Calculated properties

ThPb2Se4 (I-42d) | r2SCAN | optical dielectric constant 12.58
BiPoI (P3m1) | r2SCAN | optical dielectric constant 12.60
HgBaO2 (P21212) | PBEsol | optical dielectric constant 4.42 | frequency of the lowest Γ-point optical mode 29 cm^-1 | ω_max(Γ) with LO–TO splitting 637 cm^-1 | total bandwidth of hyperbolic dispersion 156 cm^-1
wolframite-type MgWO4 (P2/c) | r2SCAN | optical dielectric constant 4.10 | frequency of the lowest Γ-point optical mode 98 cm^-1 | ω_max(Γ) with LO–TO splitting 924 cm^-1 | mean wavenumber of the polar vibrational modes 303 cm^-1
CuScTe2 (P3m1) | r2SCAN | optical dielectric constant 13.55 | frequency of the lowest Γ-point optical mode 69 cm^-1 | ω_max(Γ) with LO–TO splitting 247 cm^-1 | mean wavenumber of the polar vibrational modes 133 cm^-1
BaLiP (P63/mmc) | r2SCAN | optical dielectric constant 7.47
TiPtSr2O6 (I4/m) | r2SCAN | optical dielectric constant 6.45 | lowest optic-mode frequency ω_opt,min -28 cm^-1 | ω_max(Γ) with LO–TO splitting 806 cm^-1 | maximum refractive index n over all polarization directions 2.54 | maximum principal-axis Born charge Z* for Ti 8.12 e
Tl2HfF6 (Fm-3m) | r2SCAN | optical dielectric constant 2.67 | frequency of the lowest Γ-point optical mode -54 cm^-1 | ω_max(Γ) with LO–TO splitting 588 cm^-1